orthorhombic BaTeS₃(011) surface (space group Pnma) / DD-RSH-CAM, as a correction to r2SCAN+rVV10 (remark: about 0.6 eV more on a face of like energy) / ionization energy (IE) calculated with the DD-RSH-CAM hybrid functional 5.49 eV / electron affinity χ calculated with DD-RSH-CAM 2.36 eV